Computed values

[HSE06] Rh8Cu [I4/mmm], (110) surface, 22.6 Å film: work function φ = 5.17 eV